With PBE, we obtain for ordered Sn0.5Ge0.25Si0.25O2 (Imm2, no. 44) (-3.6% (001) biaxial strain) a me* of 0.23 m₀.
Calculations on BaAl2ZrO6 (R32) with PBEsol yield a me* of 1.07 m₀.
With r²SCAN, we obtain for GeScInS4 (R3m, no. 160) a me* of 4.64 m₀.
With PBE+U, we obtain for MgNaHBr2 (Pmmm, no. 47) a me* of 0.37 m₀.
Calculations on PbHgS2 (R3m) with PBE yield a me* of 0.14 m₀.
Calculations on GeSiN2O (Cm, no. 8) (-1.5% (001) biaxial strain, out-of-plane dimension fixed) with LDA yield a me* of 0.46 m₀.
Calculations on a sheet of Ge2S3Se with PBEsol (remark: doubtful: the gap is so narrow that the bands may be inverted) yield a me* of 0.27 m₀.
Calculations on ordered YIn0.5Ga0.5O3 (R3, no. 146) (at p = 12 GPa) with LAK yield a me* of 0.39 m₀.
Calculations on ordered Mg0.25Zn0.75O (Cm, no. 8) with PBE yield a me* of 0.20 m₀.
Calculations on Sr2ZrPbO6 (P4/mmm) with r²SCAN yield a me* of 0.23 m₀.
Calculations on ordered Ge0.5Si0.5O2 (Cmmm, no. 65) with PBEsol yield a me* of 0.34 m₀.
With PBE, we obtain for MoW2O9 (Cmmm, no. 65) (remark: doubtful) a me* of 0.23 m₀.
With rev-vdW-DF2, we obtain for Ge2As2Te5 (P-3m1, no. 164) (-1.6% (0001) biaxial strain) (remark: doubtful: the gap is so narrow that the bands may be inverted) a me* of 0.14 m₀.
Calculations on LN-type zinc metastannate with TPSS yield a me* of 0.19 m₀.
With PW91, we obtain for GaVO4 (gallium vanadate) (Cmmm, no. 65) a me* of 0.70 m₀.
Calculations on ordered Ga0.8In0.2P0.8As0.2 (R3m, no. 160) with PBEsol yield a me* of 0.10 m₀.